{"formula": "aqueous SiH2(GeH3)-GeH3 + F⁻ reaction (Si–Ge cleavage, SiGe cluster model)", "case": "2 additional explicit H₂O, etchant at 1 mol L⁻¹, associative reaction path", "xc": "r²SCAN-D4/SMD//B3LYP-D4", "remark": "this method missed its lab check", "free energy of the product complex with respect to the isolated reactants at 25 °C [kJ/mol]": -19.5}
{"formula": "the aqueous cleavage of the Ge-Si bond of Ge(SiH3)(OH)F-SiH3 (a cluster model of SiGe) by OH⁻", "case": "3 further explicit waters, etchant at 1 mol/L, associative path", "xc": "r²SCAN-D4/SMD//B3LYP-D4", "remark": "this method missed its lab check", "free energy of the product complex with respect to the isolated reactants at 25 °C [kJ/mol]": -46.6}
{"formula": "the aqueous cleavage of the Ge-Si bond of GeH2(OH)-SiH3 (a cluster model of SiGe) by NH2O⁻", "case": "3 further explicit waters, etchant at 1 mol/L, associative path", "xc": "r²SCAN-D4/SMD//B3LYP-D4", "remark": "this method missed its lab check", "free energy of the product complex with respect to the isolated reactants at 25 °C [kJ/mol]": -10.6}
{"formula": "In–O scission reaction between HCl and a water-solvated indium silicate cluster (In(OH)2(H2O)-OSi(OH)3)", "case": "via initial addition of the incoming ligand to the metal, 1 M etchant as a preformed complex, 3 added explicit waters", "xc": "ωB97M-V/C-PCM//B3LYP-D4", "remark": "this method missed its lab check; includes the metal's uptake of water; the metal may hold too few waters; forms with a further bridge, which can be much lower, were left out", "free energy of the product complex with respect to the isolated reactants at 25 °C [kJ/mol]": -95.3}
{"formula": "aqueous Sc(OH)2(H2O)-NHSc(OH)2(H2O) + HF2⁻ reaction (Sc–N cleavage, ScN cluster model)", "case": "3 additional explicit waters, etchant concentration 1 mol/L, via initial coordination of the entering group to the metal", "xc": "LC-ωPBE-D3(BJ)/SMD//B3LYP-D4", "remark": "this method missed its lab check; includes the metal's uptake of water; the metal may hold too few waters; forms with a further bridge, which can be much lower, were left out", "free energy of the product complex with respect to the isolated reactants at 25 °C [kJ/mol]": -188.7}
{"formula": "the aqueous cleavage of the Si-Si bond of Si(OH)F-Si on an edge of a ten-atom cage cut from silicon and capped with H, as on a (100) face (a cluster model of silicon) by OH⁻ with N(CH3)4⁺", "case": "3 further explicit waters, etchant at 1 mol/L, its parts already together, associative path", "xc": "LC-ωPBE-D3(BJ)/SMD//B3LYP-D4", "remark": "this method missed its lab check", "free energy of the product complex with respect to the isolated reactants at 25 °C [kJ/mol]": -107.8}
{"formula": "the aqueous cleavage of the Ga-O bond of Ga(OH)2(H2O)-OZn(OH)(H2O)2 (a cluster model of an oxide of In, Ga, Zn or Sn, such as IGZO or ITO) by HF with H3O⁺", "case": "3 further explicit waters, etchant at 1 mol/L, its parts already together, a path on which the metal first binds the new group", "xc": "r²SCAN-D4/SMD//B3LYP-D4", "remark": "this method missed its lab check; a structure keeps a stray imaginary mode; includes the metal's uptake of water; the metal may hold too few waters; forms with a further bridge, which can be much lower, were left out", "free energy of the product complex with respect to the isolated reactants at 25 °C [kJ/mol]": -90.7}
{"formula": "the aqueous cleavage of the Ge-O bond of Ge(OH)3-OGe(OH)3 (a cluster model of GeO2) by H3PO4", "case": "3 further explicit waters, etchant at 1 mol/L, associative path", "xc": "r²SCAN-D4/SMD//B3LYP-D4", "remark": "this method missed its lab check", "free energy of the product complex with respect to the isolated reactants at 25 °C [kJ/mol]": -0.6}
{"formula": "wet-etch step in which water, with the help of H3PO4(aq), cleaves the B-O bond of B(OH)2-OSi(OH)3 (model cluster for borosilicate glass)", "case": "3 additional explicit H₂O, etchant at 1 mol L⁻¹, associative reaction path", "xc": "LC-ωPBE-D3(BJ)/SMD//B3LYP-D4", "remark": "this method missed its lab check", "free energy of the product complex with respect to the isolated reactants at 25 °C [kJ/mol]": 25.3}
{"formula": "In–N bond cleavage in InCl2(H2O)-NHIn(OH)2(H2O) (a cluster model of InN) by HF together with H3O⁺ in aqueous solution", "case": "via initial addition of the incoming ligand to the metal, 1 M etchant as a preformed complex, 3 added explicit waters", "xc": "LC-ωPBE-D3(BJ)/SMD//B3LYP-D4", "remark": "this method missed its lab check; a structure keeps a stray imaginary mode; includes the metal's uptake of water; the metal may hold too few waters; forms with a further bridge, which can be much lower, were left out", "free energy of the product complex with respect to the isolated reactants at 25 °C [kJ/mol]": -126.8}
{"formula": "In–O bond cleavage in In(OH)2(H2O)-OIn(OH)2(H2O) (In2O3 cluster model) by acetic acid in aqueous solution", "case": "3 additional explicit waters, etchant concentration 1 mol/L, via initial coordination of the entering group to the metal", "xc": "ωB97M-V/C-PCM//B3LYP-D4", "remark": "this method missed its lab check; includes the metal's uptake of water; the metal may hold too few waters; forms with a further bridge, which can be much lower, were left out", "free energy of the product complex with respect to the isolated reactants at 25 °C [kJ/mol]": -84.1}
{"formula": "cleavage of the Si–O bond of a SiF2-O unit in the ring cluster SiF2O(SiH2O)4 (modelling SiO2) by H3PO4 in aqueous solution", "case": "3 additional explicit H₂O, etchant at 1 mol L⁻¹, associative reaction path", "xc": "ωB97M-V/C-PCM//B3LYP-D4", "remark": "this method missed its lab check", "free energy of the product complex with respect to the isolated reactants at 25 °C [kJ/mol]": 42.6}